pristine (-111) facet of m-ZrO2, surface Zr atom (bonded to 6 O, and to O of the adsorbate; 1.3 Å below the adsorbate-free surface's top heavy atom) beside intact adsorbed EtOH, adsorption density 0.75 nm⁻² by HSE06 ΔSCF on r²SCAN+rVV10 geometries (remark: its lab check passed, but had no case like this; its calibration, in a metal, may not carry over; less sure for a transition metal in a compound) → Zr 3d5/2 XPS peak position on a binding-energy scale zeroed at the adsorbate-free surface's vacuum level and calibrated with one measured line 186.83 eV
dried amorphous SiO2, with strained, exposed Si and 1.4 free OH per nm², Zr atom (in C9H24N3Zr; bonded to 3 N, and to 3 O of the surface) of reacted Zr(NEtMe)4 (split into C9H24N3Zr (on O and Si) and C3H8N (on Si)), coverage 0.69 per nm² by r²SCAN ΔSCF on r²SCAN+rVV10 geometries (remark: its lab check passed, but had no case like this; one small patch, and a learned potential made the glass; the surface is metastable, as it has a lower form; its calibration, in a metal, may not carry over; other products may be lower; less sure for a transition metal in a compound) → Zr 3d5/2 XPS peak position on a binding-energy scale zeroed at the adsorbate-free surface's vacuum level and calibrated with one measured line 186.16 eV
bare a-InGaZnO4, Zr atom (in C9H17N2Zr; bonded to 2 N and 5 C, and to O of the surface) of reacted ZrCp(NMe2)3 (split into C9H17N2Zr (on O and Zn) and C2H6N (on Ga)), adsorption density 0.86 nm⁻² by r²SCAN ΔSCF on r²SCAN+rVV10 geometries (remark: its lab check passed, but had no case like this; one small patch, and a learned potential made the glass; its calibration, in a metal, may not carry over; other products may be lower; less sure, as electrons probably drifted into a level that the hole pulls down; less sure for a transition metal in a compound) → Zr 3d5/2 XPS peak position on a binding-energy scale zeroed at the adsorbate-free surface's vacuum level and calibrated with one measured line 187.48 eV
Si(100)-(2×1), with one Cl on each dimer atom, Zr atom (in C8H24N4Zr; bonded to 4 N, and to Cl of the surface) of reacted Zr(NMe2)4 (split into C6H18ClN3Zr (with Cl from the slab, with no bond to the surface) and C2H6N (on Si)), coverage 0.85 per nm² by r²SCAN ΔSCF on r²SCAN+rVV10 geometries (remark: its lab check passed, but had no case like this; its calibration, in a metal, may not carry over; other products may be lower; less sure for a transition metal in a compound) → Zr 3d5/2 XPS peak position on a binding-energy scale zeroed at the adsorbate-free surface's vacuum level and calibrated with one measured line 185.76 eV
Al2O3(0001) (α phase, clean surface), Zr atom (bonded to 3 N and C, and to 3 O of the surface) of intact adsorbed ZrCp(NMe2)3, adsorption density 0.73 nm⁻² by HSE06 ΔSCF on r²SCAN+rVV10 geometries (remark: its lab check passed, but had no case like this; partly dissociated, with a bond stretched by over 18%; its calibration, in a metal, may not carry over; at best metastable, as a reacted form is lower; less sure for a transition metal in a compound) → Zr 3d5/2 XPS peak position on a binding-energy scale zeroed at the adsorbate-free surface's vacuum level and calibrated with one measured line 186.84 eV
bare Cu(111), Zr atom (bonded to 4 Br, and to 3 Cu of the surface) of intact adsorbed ZrBr4, coverage 1.14 per nm² by r²SCAN ΔSCF on r²SCAN+rVV10 geometries (remark: its lab check passed, but had no case like this; its calibration, in a metal, may not carry over; less sure for a transition metal in a compound) → binding energy E_b of the zirconium 3d5/2 level with respect to the Fermi energy after calibration to one experimental line 180.46 eV
amorphous Si3N4 with NH2 and NH surface densities of 4.3 and 4.3 nm⁻², respectively, Zr atom (bonded to 4 N, and to N of the surface) of intact adsorbed Zr(NMe2)4, adsorption density 0.86 nm⁻² by HSE06 ΔSCF on r²SCAN+rVV10 geometries (remark: its lab check passed, but had no case like this; one small patch, and a learned potential made the glass; the surface is metastable, as it has a lower form; partly dissociated, with a bond stretched by over 18%; its calibration, in a metal, may not carry over; a bond of the surface opens; less sure for a transition metal in a compound) → Zr 3d5/2 XPS peak position on a binding-energy scale zeroed at the adsorbate-free surface's vacuum level and calibrated with one measured line 184.99 eV
bare RuAl (110) substrate, Zr atom (bonded to 4 N, and to Al of the surface) of intact adsorbed Zr(NMe2)4, adsorption density 1.00 nm⁻² by RPBE ΔSCF on r²SCAN+rVV10 geometries (remark: its lab check passed, but had no case like this; its calibration, in a metal, may not carry over; less sure for a transition metal in a compound) → binding energy E_b of the zirconium 3d5/2 level with respect to the Fermi energy after calibration to one experimental line 179.91 eV
hydroxylated (-111) face of monoclinic-phase HfO2 bearing 2.3 terminal and 2.3 bridging OH groups per square nanometer, Zr atom (in C6H18N3Zr; bonded to 3 N, and to 2 O of the surface) of reacted Zr(NMe2)4 (split into C6H18N3Zr (on Hf and O) and C2H7N (with H from the slab, with no bond to the surface)), adsorption density 0.76 nm⁻² by r²SCAN ΔSCF on r²SCAN+rVV10 geometries (remark: its lab check passed, but had no case like this; its calibration, in a metal, may not carry over; other products may be lower; less sure for a transition metal in a compound) → Zr 3d5/2 XPS peak position on a binding-energy scale zeroed at the adsorbate-free surface's vacuum level and calibrated with one measured line 185.76 eV